Computed values

Calculations on cubic LaAlO3 (Pm-3m) with HSE06@PBE yield a calculated band gap of 5.17 eV. As measured, LaAlO3 (phase not stated) has a band gap of 5.8 eV.

Calculations on cubic Ni2ZnPb (Fm-3m) (cell parameters taken from Ni2ZnGe) with DFT-PBEsol yield a calculated band gap of 0.00 eV.

With DFT-PBEsol, we obtain for MgCdAlGa3Se8 (R3m) a calculated band gap of 0.56 eV.

Calculations on hexagonal FeTaS4 (P-6m2) with SCAN yield a calculated band gap of 0.00 eV.

Calculations on trigonal Hg2AsBr (P3m1) (cell parameters taken from Cd2AsBr) with DFT-PBE yield a calculated band gap of 0.00 eV.

Calculations on monoclinic Zr4Hf3N7 (C2/m) ((001) plane strained biaxially by +2%) with DFT-PBEsol yield a calculated band gap of 0.00 eV.

Calculations on orthorhombic MgCl2 (Pmma) with GW (G0W0@PBE) yield a calculated band gap of 7.05 eV. Experiment gives MgCl2 (R-3m) a band gap of 9.2 eV.

With DFT-PBE, we obtain for trigonal Ru3IrCo3 (P3m1) (-3% [0001] uniaxial strain) a calculated band gap of 0.00 eV.